First-principles data

Within WC, BeAl$_{2}$TeSe$_{3}$ (P1) (remark: doubtful: it includes the strain energy of another functional's geometry) is found to have an energy of mixing ΔE$_{mix}$ (reference states: BeAl$_{2}$Te$_{4}$ and BeAl$_{2}$Se$_{4}$, both in space group I$\bar{4}$) of 14.81 meV atom⁻¹.